tetragonal CsRbCa2Bi2 (P4mm)
functional: MACE-MPA-0 (machine-learned potential)
isotropic shear modulus μ (Hill approximation): 8.63 GPa
VRH-averaged elastic modulus E: 21.96 GPa
elastic modulus C11: 32.08 GPa
elastic modulus C12: 7.40 GPa
elastic modulus C13: 11.18 GPa
elastic modulus C33: 21.66 GPa

trigonal Ga5In3N6As2 (P3m1)
functional: GGA-PBEsol
E_form: -0.14 eV/atom

triclinic GaBr2I (P-1), under an applied pressure of 2 GPa
functional: DD-r2SCANH
calculated VBM–CBM gap: 4.56 eV

triclinic AgCuIn2SeSTe2 (P1)
functional: r²SCAN
E_form: -0.45 eV/atom

orthorhombic niobium digermanide (Fddd)
functional: r²SCAN
V/N: 16.3 Å^3/atom

Ba2HfZrN4 (I-4)
functional: GGA-PBEsol
V/N: 18.7 Å^3/atom

zinc-blende aluminum nitride
functional: PET-MAD-S 1.6 (machine-learned potential)
average lattice thermal conductivity at 300 K: 293.8 W/m-K
lattice thermal conductivity (κxx + κyy + κzz)/3 at 300 K with one isotope per element: 294.3 W/m-K
experiment: AlN (P63mc): thermal conductivity = 170 W/(m K) (packaging material)

orthorhombic nickel disilicide (Pnnm)
functional: HSE
calculated VBM–CBM gap: 0.00 eV

monoclinic Mg2Sn2Se3Te (Cm)
functional: GGA-PBEsol
minimum optical phonon frequency ω_min at the Γ point (imaginary modes negative): 62.80 cm^-1

rhombohedral Pb3Sn2SeTe4 (R-3m), (11-20) plane strained biaxially by +0.8%
functional: PET-OMat-S (machine-learned potential)
V/N: 33.7 Å^3/atom

Z-phase TaCrN, (100) plane strained biaxially by +1%
functional: HISS
minimum optical phonon frequency ω_min at the Γ point (imaginary modes negative): 116.2 cm^-1

cubic Ti3AlC (Pm-3m), +2.4% (001) biaxial strain, out-of-plane dimension fixed
functional: r²SCAN
minimum optical phonon frequency ω_min at the Γ point (imaginary modes negative): 203.1 cm^-1

tetragonal SrMn2As2 (I4/mmm), under an applied pressure of 0.5 GPa
functional: r²SCAN
net magnetic moment μ: 0.00 μB/atom

CrMoPd8 (P4/m)
functional: PET-OMat-S (machine-learned potential)
remark: not the ground state
isotropic shear modulus μ (Hill approximation): 70.75 GPa
VRH-averaged elastic modulus E: 185.4 GPa
elastic modulus C11: 242.2 GPa
elastic modulus C12: 109.3 GPa
elastic modulus C13: 136.5 GPa
elastic modulus C33: 219.9 GPa

trigonal NbWSSe3 (P3m1)
functional: GFN1-xTB (tight binding)
remark: doubtful: it relaxed to a cell whose proportions differ from the given one's by over 8%; without LO-TO splitting
highest optical phonon frequency at Γ: 329 cm^-1

orthorhombic Cu3Ni (Pmm2)
functional: RPA@r2SCAN
E_form: 0.02 eV/atom